Calculated properties

We ran transition-state theory on optB88-vdW//r2SCAN+rVV10 (no better than guessing on published processes) on the initial uptake of triethylaluminium after the inhibitor (dimethylamino)trimethylsilane (100 Pa; a layer with a one-molecule gap in each cell wherever it stays) on clean Mo(110) vs. amorphous SiO2 with 4.1 OH/nm² (precursor pressure of 10 Pa) (remark: r2SCAN+rVV10 missed its lab check on sticking probabilities; first steps on ideal surfaces, not a film's selectivity; one patch of a glass that a learned potential made; the slab has a lower form; this approach missed its lab check on selectivity; uptake on Mo(110) may be too high; uptake on SiO2 may be too high) and found that its log10 of the uptake rate on Mo(110) over that on SiO2 (150 °C) is 0.7 and its log10 of the uptake rate on Mo(110) over that on SiO2 (250 °C) is 1.7.